Calculated properties

| Formula | Case | Theory | Remark | Segregation energy (from the like site 4.3 Å deep, negative if this site is favored) [eV] |
|---|---|---|---|---|
| Al in place of one Co atom 0.9 Å below the Co/Si-terminated CoSi(100) surface | Al relaxes off the site | r²SCAN+rVV10 on rescaled rev-vdW-DF2 geometries | the same calculation in rev-vdW-DF2 missed its lab check on pure metals; the slab may have a lower magnetic state | -1.02 |